Calculated properties

HSE06 predicts that Sr₂Au₂Sb in Immm, no. 71 has a K_0 of 49 GPa.

r²SCAN predicts that the (100) WFe₂Ni surface in I4̄m2, no. 119 (slab thickness = 3.6 Å) has an average nearest-neighbor distance ⟨d_NN⟩ of 2.457 Å, a geometric slab thickness excluding atomic radii of 2.277 Å and a shortest interatomic distance of 2.399 Å.

r2SCAN-L predicts that a neutral N vacancy (site 2 of 3) in Hf2Zr3C2N3 in Cm (30-atom cell, from the pure elements) (remark: doubtful: it includes the strain energy of another functional's geometry) has an E_form of 3.62 eV.

mBEEF gives a neutral missing magnesium atom (v_{Mg}) in MgSc₂Zn in P4mm, no. 99 (32-atom supercell, elemental reference states) (remark: doubtful: it includes the strain energy of another functional's geometry) an E_form of 1.79 eV.

HSE03 gives a (001) film of Ba3Au2Ge4 (about 9 Å thick (on the ordered crystal's own axes)) an electronic density of states near the Fermi level (within about 0.2 eV) of 0.585 states/eV per atom.

r²SCAN gives LuScMn₄C₄ in F222, no. 22 an average bond length from Lu to its 10 closest atoms of 2.655 Å.

HSE06 predicts that a neutral missing strontium atom (v_{Sr}) (site 5 of 5) in Sr₁₄CaMg in P4/mmm, no. 123 (32-atom supercell, elemental reference states) (remark: doubtful: it includes the strain energy of another functional's geometry) has an E_form of 0.95 eV.

PBEsol gives Mg₆S₅Se in R3, no. 146 an average electron effective mass of 0.24 m0.